Computed values

Ag2SnSe3 (space group Fdd2), neutral silver monovacancy (V_Ag) (site 3 of 3), 24-atom cell | GGA-PBEsol | average nearest-neighbor outward relaxation at the defect site -0.229 angstrom | largest host-atom relaxation distance 0.391 angstrom
Sc4PdGa3 (space group Pmm2), neutral Ga vacancy (site 1 of 3), 32-atom cell | r²SCAN | average nearest-neighbor outward relaxation at the defect site -0.048 angstrom | largest host-atom relaxation distance 0.124 angstrom
BaRh2B2 (space group I4/mmm), neutral boron monovacancy (V_B), 25-atom cell | r²SCAN | average nearest-neighbor outward relaxation at the defect site 0.031 angstrom | largest host-atom relaxation distance 0.060 angstrom
FeVO4 (space group I-4m2), neutral V-on-Fe antisite, 24-atom cell | GGA-PBEsol | average nearest-neighbor outward relaxation at the defect site -0.108 angstrom | largest host-atom relaxation distance 0.108 angstrom
RbGaHf2O6 (space group P4/mmm), neutral gallium-on-hafnium antisite (Ga_Hf), 30-atom cell | r²SCAN | average nearest-neighbor outward relaxation at the defect site -0.043 angstrom | largest host-atom relaxation distance 0.076 angstrom
SrHfB2C2 (space group P-3m1), neutral Hf vacancy, 24-atom cell | r²SCAN | average nearest-neighbor outward relaxation at the defect site -0.050 angstrom | largest host-atom relaxation distance 0.071 angstrom
Pt2Cu3Al4 (space group P2/m), neutral Cu vacancy (next to 5 Al, 2 Cu and 3 Pt), 36-atom cell | r²SCAN | average nearest-neighbor outward relaxation at the defect site -0.054 angstrom | largest host-atom relaxation distance 0.324 angstrom
Y2Sc3In3N8 (space group P-4m2), neutral Y-on-In antisite (site 3 of 3), 32-atom cell | HSE | average nearest-neighbor outward relaxation at the defect site 0.022 angstrom | largest host-atom relaxation distance 0.040 angstrom
Ti6Cr2C3N5 (space group P1), neutral titanium monovacancy (V_Ti) (site 1 of 6), 32-atom cell | r²SCAN | average nearest-neighbor outward relaxation at the defect site 0.080 angstrom | largest host-atom relaxation distance 0.123 angstrom
ScCu2InO4 (space group R-3m), neutral copper-on-scandium antisite (Cu_Sc), 32-atom cell | GGA-PBEsol | average nearest-neighbor outward relaxation at the defect site -0.011 angstrom | largest host-atom relaxation distance 0.053 angstrom
FeMn2S4 (space group Cm), neutral iron monovacancy (V_Fe), 28-atom cell | GGA-PBEsol (remark: doubtful) | average nearest-neighbor outward relaxation at the defect site 0.118 angstrom | largest host-atom relaxation distance 0.219 angstrom
TiNbZnSn (space group Pmmm), neutral Sn vacancy, 32-atom cell | r²SCAN | average nearest-neighbor outward relaxation at the defect site -0.069 angstrom | largest host-atom relaxation distance 0.084 angstrom
ZrNb4CrC6 (space group P2/m), neutral zirconium-on-niobium antisite (Zr_Nb) (site 2 of 2), 24-atom cell | GGA-PBEsol (remark: not the ground state) | average nearest-neighbor outward relaxation at the defect site 0.037 angstrom | largest host-atom relaxation distance 0.043 angstrom
RaPdO2 (space group Cmcm), neutral oxygen monovacancy (V_O), 32-atom cell | r²SCAN | average nearest-neighbor outward relaxation at the defect site -0.068 angstrom | largest host-atom relaxation distance 0.274 angstrom
NbPd14Al (space group P4/mmm), neutral palladium monovacancy (V_Pd) (site 2 of 5), 32-atom cell | r²SCAN | average nearest-neighbor outward relaxation at the defect site -0.019 angstrom | largest host-atom relaxation distance 0.032 angstrom
CaCu2Zn2 (space group I4/mmm), neutral Cu vacancy (6-fold site), 30-atom cell | r²SCAN | average nearest-neighbor outward relaxation at the defect site -0.179 angstrom | largest host-atom relaxation distance 0.584 angstrom